Simulation summary

crystal; symmetry; system; functional; remark; hole capture barrier E_b (classical, CCD, initial charge state q = +3) [eV]; Marcus hole-capture barrier, q = +3 [eV]
monoclinic HfO2; P21/c; C on O's site, on the O site with 3 Hf neighbours at a mean 2.08 Å, net spin 0 μB at charge +4 and 1 μB at charge +3, in a metastable form at charge +3; HSE06; "it has rearranged away from the named sites; the host also self-traps holes; such barriers missed their lab check, and real ones can be far lower"; 0.35; 0.49